First-principles data

- O vacancy in the vicinity of the a-InGaZnO₄/a-Al₂O₃ interface, mixed Ga/Zn coordination (2 Ga, 1 Zn), 2.4 Å inside a-InGaZnO₄ from interface 1: HSE06 hybrid DFT (remark: one site in one model; one charge is only metastable; the glass itself may hold the carrier; a nearby site is lower; a lower state of another sort isn't counted; not converged with the cell's size; a lower structure may be missing; this method missed its lab check) thermodynamic transition level ε(+2/+1) relative to the valence band maximum of amorphous InGaZnO₄ 2.96 eV, separation between the amorphous InGaZnO₄ conduction-band edge and the +2/+1 trap level, EC − Et -0.34 eV, thermodynamic transition level ε(+2/+1) relative to the valence band maximum of amorphous Al₂O₃ 2.55 eV, separation between the amorphous Al₂O₃ conduction-band edge and the +2/+1 trap level, EC − Et 2.89 eV, thermodynamic transition level ε(+2/0) relative to the valence band maximum of amorphous InGaZnO₄ 2.66 eV, separation between the amorphous InGaZnO₄ conduction-band edge and the +2/0 trap level, EC − Et -0.03 eV
- C on O's site near the interface of amorphous SiO2 on amorphous InGaZnO4 (model 2), 2.0 Å into the amorphous InGaZnO4 from interface 1: TASK (remark: one site in one model; a metastable level in HSE06; the glass itself may hold the carrier; a nearby site is lower; a lower state of another sort isn't counted; includes a wider rearrangement of the stack; an unsure charge correction; the same calculation in HSE06 missed its lab check) thermodynamic transition level ε(+3/+2) relative to the valence band maximum of amorphous InGaZnO₄ 2.20 eV
- oxygen-vacancy–sulfur complex near the interface of an amorphous HfO₂ film on amorphous InGaZnO₄, d_int = 0.8 Å (in a-InGaZnO₄, from interface #1): r2SCAN meta-GGA (remark: one site in one model; one charge is only metastable; the glass itself may hold the carrier; includes a wider rearrangement of the stack; the same calculation in HSE06 missed its lab check) thermodynamic transition level ε(+2/+1) relative to the valence band maximum of amorphous InGaZnO₄ 2.41 eV, thermodynamic transition level ε(+2/0) relative to the valence band maximum of amorphous InGaZnO₄ 1.64 eV